According to RPBE+D3, Ga₄TeSe₂S (P3m1) (under biaxial strain of -3.6% in the (0001) plane, other dimensions fixed) has a calculated lowest direct bandgap of 0.670 eV.
According to LDA, SnGeSi (P3m1) (uniaxial strain ∥ [11-20]: -3%) has a D(E) averaged from about 0.2 eV below to about 0.2 eV above EF of 0.042 states/eV per atom.
According to PBE, SnSi₄C₅ (I-4m2) (remark: doubtful) has a static εr of 11.2.
At the PET-OMat-S (machine-learned potential) level, RuPdSi2 (Pmn21) shows a Voigt–Reuss–Hill shear modulus of 95.02 GPa, a Young's modulus (Voigt–Reuss–Hill average) of 243.3 GPa, a Poisson's ratio νH in the Hill approximation of 0.280, a speed of sound (longitudinal, polycrystalline) of 6.355 km/s, a transverse acoustic velocity vT in polycrystalline form of 3.510 km/s and an elastic-constant Debye temperature TD of 480.9 K.